- chromatite (CaCrO4), (110) surface, 13.0 Å thick film: DFT (PBE) (remark: doubtful) mean nearest-neighbour distance 1.774 Å, vertical distance between the film's topmost and bottommost nuclei 12.30 Å, shortest interatomic distance 1.639 Å
- calcium aluminum arsenide CaAlAs (P3m1), (11-20) surface, 4.0 Å thick film: DFT (PBEsol) mean nearest-neighbour distance 2.600 Å, vertical distance between the film's topmost and bottommost nuclei 2.002 Å, shortest interatomic distance 2.464 Å
- Zn3SSeTe (P3m1), (11-20) surface, 4.1 Å film: DFT (PBE) mean nearest-neighbour distance 2.371 Å, vertical distance between the film's topmost and bottommost nuclei 2.918 Å, shortest interatomic distance 2.270 Å
- NaCl-type LuSe(110) slab, 11.9 Å thick film: DFT (PBE) mean nearest-neighbour distance 2.771 Å, vertical distance between the film's topmost and bottommost nuclei 10.21 Å, shortest interatomic distance 2.716 Å
- ordered In0.4Al0.6Sb(11-20) slab (R3m), 6.8 Å thick film: DFT (PBE) mean nearest-neighbour distance 2.721 Å, vertical distance between the film's topmost and bottommost nuclei 5.272 Å, shortest interatomic distance 2.669 Å
- Mo-Ag compound MoAg (P21/m), (010) surface, 10.2 Å thick film: DFT (PBEsol) mean nearest-neighbour distance 2.541 Å, vertical distance between the film's topmost and bottommost nuclei 8.440 Å, shortest interatomic distance 2.340 Å
- NbSeBr (F-43m), (001) surface, 10.3 Å film: DFT (PBEsol) mean nearest-neighbour distance 2.571 Å, vertical distance between the film's topmost and bottommost nuclei 8.139 Å, shortest interatomic distance 2.432 Å
- CuSnO2 (P4mm), sheet, 3 layers: rev-vdW-DF2 mean nearest-neighbour distance 2.021 Å, out-of-plane distance between the outermost atoms 10.56 Å, average spacing between adjacent layers 4.498 Å
- ordered Ga0.5Al0.5N(11-20) slab (R3m), 9.4 Å thick film: DFT (PBEsol) mean nearest-neighbour distance 1.863 Å, vertical distance between the film's topmost and bottommost nuclei 7.984 Å, shortest interatomic distance 1.794 Å
- ordered W0.5Mo0.5S2 (C2/m), 2D slab, 2 monolayers: PBE+D3(BJ) mean nearest-neighbour distance 2.403 Å, out-of-plane distance between the outermost atoms 9.217 Å, average spacing between adjacent layers 6.075 Å
- Rh-Al compound RhAl, (110) surface slab, approximately 8 Å thick, with Ti on the outermost Al sites: DFT (PBE) mean nearest-neighbour distance 2.575 Å, out-of-plane distance between the outermost atoms 6.628 Å, dNN between a substituted site and the rest of the film 2.614 Å
- K, (111) surface slab, approximately 12 Å thick, with Cs on the outermost K sites: DFT (PBE) mean nearest-neighbour distance 4.543 Å, out-of-plane distance between the outermost atoms 11.56 Å, dNN between a substituted site and the rest of the film 4.857 Å
- γ-MoC(11-20) slab, 7.3 Å thick film: DFT (PBE) mean nearest-neighbour distance 2.115 Å, vertical distance between the film's topmost and bottommost nuclei 5.643 Å, shortest interatomic distance 2.030 Å
- ordered InTe0.5S0.5, 2D slab: DFT (PBE) mean nearest-neighbour distance 2.637 Å, out-of-plane distance between the outermost atoms 5.816 Å, cell length a 7.142 Å, average distance between Te and its 3 nearest neighbours 2.856 Å, average distance between S and its 3 nearest neighbours 2.567 Å
- ordered Hf0.5Ti0.5O2, (100) surface slab, roughly 12 angstroms thick, using the ordered phase's crystallographic axes, outermost oxygen atoms replaced by tellurium: DFT (PBEsol) mean nearest-neighbour distance 1.971 Å, out-of-plane distance between the outermost atoms 12.60 Å, dNN between a substituted site and the rest of the film 2.696 Å
- rock-salt ZrN(001) slab (Fm-3m), 9.2 Å thick film: DFT (PBE) mean nearest-neighbour distance 2.218 Å, vertical distance between the film's topmost and bottommost nuclei 6.950 Å, shortest interatomic distance 2.141 Å
- tetragonal MgF2(110) slab, 6.5 Å thick film: DFT (PBEsol) mean nearest-neighbour distance 1.930 Å, vertical distance between the film's topmost and bottommost nuclei 6.105 Å, shortest interatomic distance 1.891 Å
- platinum palladium germanide PtPdGe2 (Pmn21), (010) surface, 11.4 Å thick film: DFT (PBEsol) mean nearest-neighbour distance 2.488 Å, vertical distance between the film's topmost and bottommost nuclei 10.51 Å, shortest interatomic distance 2.458 Å
- Ni-Al compound Ni3Al4 (C2/m), (001) surface, 13.7 Å thick film: DFT (PBE) mean nearest-neighbour distance 2.405 Å, vertical distance between the film's topmost and bottommost nuclei 12.10 Å, shortest interatomic distance 2.355 Å
- AlInGa4P4As2 (Cm), (010) surface, 5.9 Å film: DFT (PBEsol) mean nearest-neighbour distance 2.380 Å, vertical distance between the film's topmost and bottommost nuclei 4.641 Å, shortest interatomic distance 2.335 Å
- lithium scandium sulfide LiScS2 (P-6m2), (11-20) surface, 8.7 Å thick film: DFT (PBEsol) mean nearest-neighbour distance 2.454 Å, vertical distance between the film's topmost and bottommost nuclei 7.433 Å, shortest interatomic distance 2.371 Å
- Fe-Pt-Ni compound Fe2PtNi9 (P-3m1), (0001) surface, 18.6 Å thick film: DFT (PBE) mean nearest-neighbour distance 2.498 Å, vertical distance between the film's topmost and bottommost nuclei 16.53 Å, shortest interatomic distance 2.463 Å
- gallium scandium aluminum nitride Ga3ScAl2N6 (P31m), (10-10) surface, 9.8 Å thick film: DFT (PBE) mean nearest-neighbour distance 1.891 Å, vertical distance between the film's topmost and bottommost nuclei 8.328 Å, shortest interatomic distance 1.797 Å
- lead magnesium selenide PbMgSe2 (R-3m), (11-20) surface, 4.1 Å thick film: DFT (r2SCAN) mean nearest-neighbour distance 2.625 Å, vertical distance between the film's topmost and bottommost nuclei 2.024 Å, shortest interatomic distance 2.567 Å
- europium aluminum silicide EuAl2Si2 (P-3m1), (11-20) surface, 4.2 Å thick film: DFT (PBE) mean nearest-neighbour distance 2.588 Å, vertical distance between the film's topmost and bottommost nuclei 2.438 Å, shortest interatomic distance 2.475 Å
- half-Heusler TiPtGe(110) slab (F-43m), 8.4 Å thick film: DFT (PBEsol) mean nearest-neighbour distance 2.500 Å, vertical distance between the film's topmost and bottommost nuclei 6.307 Å, shortest interatomic distance 2.472 Å
- Au-Ag compound AuAg3 (P63/mmc), (0001) surface, 4.7 Å thick film: DFT (PBEsol) mean nearest-neighbour distance 2.861 Å, vertical distance between the film's topmost and bottommost nuclei 2.382 Å, shortest interatomic distance 2.860 Å
- WMoIn2As2 (C2/m), (100) surface, 9.3 Å film: DFT (PBEsol) mean nearest-neighbour distance 2.661 Å, vertical distance between the film's topmost and bottommost nuclei 10.37 Å, shortest interatomic distance 2.579 Å
- Ni-Ga-Sn compound Ni3Ga2Sn2 (C2/m), (001) surface, 9.8 Å thick film: DFT (PBE) mean nearest-neighbour distance 2.458 Å, vertical distance between the film's topmost and bottommost nuclei 7.619 Å, shortest interatomic distance 2.405 Å
- InGa5N6 (P31m), (10-10) surface, 14.6 Å film: DFT (PBEsol) mean nearest-neighbour distance 1.929 Å, vertical distance between the film's topmost and bottommost nuclei 13.40 Å, shortest interatomic distance 1.831 Å
- Ca2SbCl(11-20) slab (P3m1), 4.6 Å thick film: DFT (PBEsol) mean nearest-neighbour distance 2.788 Å, vertical distance between the film's topmost and bottommost nuclei 2.632 Å, shortest interatomic distance 2.697 Å
- hexagonal LaCl3(0001) slab, 6.6 Å thick film: DFT (PBE) mean nearest-neighbour distance 2.804 Å, vertical distance between the film's topmost and bottommost nuclei 4.707 Å, shortest interatomic distance 2.745 Å